Q: What does r2SCAN+rVV10 give for hexagonal ZnIn₂P₂ (space group P6̄m2)?
A: The magnetic moment is 0.00 μB/atom.